When trigonal Bi7AsSe4 in P3m1 is calculated with PBE+D3(BJ), the formation energy from the elements is -0.2 eV/atom.

We ran GGA-PBE on Co2ZnO3 in C2/m (spins ferromagnetic) and found that its formation energy from the elements is -0.8 eV/atom.

We ran PBE+D3(BJ) on orthorhombic AlB3N3P in Pmm2 and found that its formation energy from the elements is -0.2 eV/atom.

We ran r²SCAN on orthorhombic NaBiSTe in Pmm2 (remark: doubtful: it includes the strain energy of another functional's geometry) and found that its formation energy from the elements is -0.6 eV/atom.

We ran GGA-PBE on rhombohedral InSn in R-3m and found that its formation energy from the elements is 0.0 eV/atom.

When CsRb3Fe2O5 in C2/c is calculated with PBE+U, the formation energy from the elements is -1.7 eV/atom.

When tetragonal Sr2PbNbO6 in P4/mmm is calculated with rSCAN, the formation energy from the elements is -2.5 eV/atom.

When Mo4Se7Te in Pm is calculated with PBE+SOC (remark: doubtful: it includes the strain energy of another functional's geometry), the formation energy from the elements is -0.6 eV/atom.

We ran GGA-PBE on orthorhombic W2MoSi6 in Fmmm and found that its formation energy from the elements is -0.4 eV/atom.

When tetragonal Hf3SnO8 in P4/mmm is calculated with MACE-MPA-0 (machine-learned potential), the formation energy from the elements is -3.1 eV/atom.

We ran LDA on orthorhombic Sn3Se2Te in Immm (remark: doubtful: it includes the strain energy of another functional's geometry) and found that its formation energy from the elements is -0.4 eV/atom.

When orthorhombic ZrTi2VSi4 in Pmmm is calculated with LDA, the formation energy from the elements is -0.5 eV/atom.

When rhombohedral AlGaZnO4 in R3m is calculated with GGA-PBE, the formation energy from the elements is -2.0 eV/atom.

When rhombohedral Pb2SSe in R-3m (space group Cm before optimization) is calculated with r²SCAN, the formation energy from the elements is -0.7 eV/atom.

We ran WC on hexagonal YN in P-6m2 and found that its formation energy from the elements is -1.6 eV/atom. In experiments on YN (Fm-3m), the formation enthalpy is -301 kJ/mol (298 K).

We ran GGA-PBE on rhombohedral HfTi3MoN5 in R3m and found that its formation energy from the elements is -1.4 eV/atom.

When HgCTe2 in R3m is calculated with LDA (remark: doubtful: it includes the strain energy of another functional's geometry), the formation energy from the elements is 0.9 eV/atom.

We ran r2SCAN+rVV10 on monoclinic Hf2ZrWN4 in P2/m (remark: doubtful: it includes the strain energy of another functional's geometry) and found that its formation energy from the elements is -1.6 eV/atom.

We ran PET-MAD-S 1.6 (machine-learned potential) on Au3InGe4 in P-3m1 and found that its formation energy from the elements is 0.1 eV/atom.

We ran GGA-PBEsol on triclinic Ta2NbWS8 in P-1 and found that its formation energy from the elements is -0.8 eV/atom.

When Sr2ZrTiO6 in I4/m is calculated with GGA-PBEsol, the formation energy from the elements is -3.3 eV/atom.

We ran LAK on cubic HfNi5 in F-43m (remark: doubtful: it includes the strain energy of another functional's geometry) and found that its formation energy from the elements is -0.2 eV/atom.

We ran GGA-PBEsol on trigonal NbMoN2 in P-3m1 and found that its formation energy from the elements is -0.8 eV/atom.

We ran AM05 on AgAuCuSn in P3m1 (remark: doubtful: it includes the strain energy of another functional's geometry) and found that its formation energy from the elements is 0.2 eV/atom.